DFT results

PdIn3Sn (C2221), no spin by r²SCAN+rVV10 -> formation energy -0.25 eV atom⁻¹